Calculated properties

Within optB88-vdW//rev-vdW-DF2, the reaction CHCHCHC* → CCHCHC* + H* on Ru(10-11) (remark: not checked against measurements) is found to have a reaction energy (each species adsorbed separately) of -0.38 eV.

Within rev-vdW-DF2//r²SCAN+rVV10, the reaction InCp → In* + C5H5* (InCp = (cyclopentadienyl)indium) on Mo(110) (clean surface) (1.12 nm² cell) (remark: not checked against measurements) is found to have a reaction energy (from the separated reactants to the adsorbed products) of -3.58 eV.